Simulation summary

r2SCAN+rVV10 predicts that polar o-ZrO2 co-doped on the cation sublattice with Ge (6.25%) and Ce (6.25%) (zero pressure, one Zr28Ge2Ce2O64 SQS) has a mean Bader net atomic charge on germanium of 2.49 e, a mean Bader net atomic charge on zirconium of 2.69 e, a mean Bader net atomic charge on cerium of 2.42 e and a mean Bader net atomic charge on oxygen of -1.33 e.